DFT results

vitreous LaAlO3, reaction La-O + H2O → La-OH + H-O of one molecule with one La-O bond, at one 2.48 Å bond picked as typical, with the attacked La bonded to 8 O, and the leaving O to 4 La at angles of 94°, 98° and 147° to the bond, at the transition state by r2SCAN+rVV10 (remark: a learned potential made the glass; other bonds change too; the attacked bond doesn't fully break) → partial charge of the attacked lanthanum from Bader analysis 2.16 e, Bader charge on the leaving O atom -1.36 e, net atomic charge of the molecule's O from Bader analysis -1.32 e, QTAIM charge of the transferred H atom 0.62 e